Computed values

With transition-state theory on rev-vdW-DF2//r2SCAN+rVV10, we obtain for the reaction N-H* + N-Hf(NH2)3* → (N)2Hf(NH2)2* + NH3 (condensation; following N-H* + HfCl4 → N-HfCl3* + HCl and then N-HfCl3* + NH3 → N-HfCl2(NH2)* + HCl and then N-HfCl2(NH2)* + NH3 → N-HfCl(NH2)2* + HCl and then N-HfCl(NH2)2* + NH3 → N-Hf(NH2)3* + HCl; the grafted Hf is bonded to one N and two NH2 of the surface) on NH2/NH-terminated β-Si3N4(0001) (6.0 NH2 nm⁻², 6.0 NH nm⁻²) (surface supercell of 1.50 nm²) (remark: not checked against measurements) a common logarithm of the reaction rate constant over the barrier (s⁻¹) at T = 100 °C of 10.7, a common logarithm of the reaction rate constant over the barrier (s⁻¹) at T = 200 °C of 11.1, a common logarithm of the reaction rate constant over the barrier (s⁻¹) at T = 300 °C of 11.4 and a common logarithm of the reaction rate constant over the barrier (s⁻¹) at T = 400 °C of 11.7.